Computed values

## LaPtSn2 [P21/m], K_La (15-fold site), 1 out of 8
AM05 results
electronic density of states near the Fermi level (within about 0.4 eV): 0.391 states/eV per atom

## TaV2W3 [P4/mmm], Re_W (next to 8 V and 6 W), 1 out of 12
r2SCAN+D3(BJ)-ATM results
electronic density of states near the Fermi level (within about 0.4 eV): 0.727 states/eV per atom

## BaPdSn [P213]
hybrid DFT (HSE06) results
electronic density of states near the Fermi level (within about 0.4 eV): 0.280 states/eV per atom

## Sc8C5 [C2/m]
r2SCAN+SOC results
electronic density of states near the Fermi level (within about 0.4 eV): 0.506 states/eV per atom

## Pd15CuIn4 [P4/mmm], neutral Pd vacancy (site 6 of 6), 40-atom cell
r2SCAN+D3(BJ)-ATM results
electronic density of states near the Fermi level (within about 0.4 eV): 0.719 states/eV per atom

## Pt2B [P63/mmc]
DFT-PBEsol results
electronic density of states near the Fermi level (within about 0.4 eV): 0.495 states/eV per atom

## Y3Cu2Ga7 [C2/m], Si_Ga (7-fold site), 1 out of 21
DFT-PBEsol results
electronic density of states near the Fermi level (within about 0.4 eV): 0.301 states/eV per atom

## V6CuP [P3]
hybrid DFT (HSE06) results
electronic density of states near the Fermi level (within about 0.4 eV): 0.747 states/eV per atom

## Sr5Ge3 [I4/mcm], La_Sr (4-fold site), with 10% lanthanum
TM results
remark: doubtful: the average over energy may be far from the value at the Fermi level itself, and can even change the other way
electronic density of states near the Fermi level (within about 0.4 eV): 0.414 states/eV per atom

## Zr2Rh25 [R-3m], widely separated impurity pair
HISS results
electronic density of states near the Fermi level (within about 0.4 eV): 0.817 states/eV per atom

## Ti3TaAl8 [Amm2], Vac_Ti^0 (site 2 of 3), supercell of 36 atoms
DFT (LDA) results
electronic density of states near the Fermi level (within about 0.4 eV): 0.477 states/eV per atom

## Nb3WSeTe7 [Cm], Ta_Nb (site 2 of 3), 1 out of 9
r2SCAN+rVV10 results
electronic density of states near the Fermi level (within about 0.4 eV): 0.595 states/eV per atom

## Hf3Zr2CN4 [R3m], C_N^0 (site 2 of 4), supercell of 30 atoms
SOGGA results
electronic density of states near the Fermi level (within about 0.4 eV): 0.259 states/eV per atom

## ordered TiSi0.75Ge0.25 [P2/m], Ti_Si^0 (site 3 of 3), supercell of 32 atoms
rMS-RPBEl results
electronic density of states near the Fermi level (within about 0.4 eV): 0.618 states/eV per atom

## ordered Mn5Ge1.5Si1.5 [P-62m]
DFT (r2SCAN) results
electronic density of states near the Fermi level (within about 0.4 eV): 0.418 states/eV per atom
electron spin polarization in an energy window around E_F: -22.75 %
maximum local spin moment: 3.435 Bohr magnetons

## Y6Ge2SnSe3 [P-1]
hybrid DFT (HSE06) results
electronic density of states near the Fermi level (within about 0.4 eV): 0.172 states/eV per atom